DFT results

Ta2Ru3Al (Cmmm) / SevenNet-l3i5 (machine-learned potential) (remark: doubtful: it relaxed to a cell whose proportions differ from the given one's by over 8%) / modulus of rigidity (Hill average): 49.68 GPa / VRH Young's modulus: 140.2 GPa / Poisson's ratio (Hill): 0.411 / v_L (polycrystal): 5.121 km/s / transverse wave speed c_T in a polycrystalline solid: 1.990 km/s / Debye characteristic temperature from elastic data: 270.8 K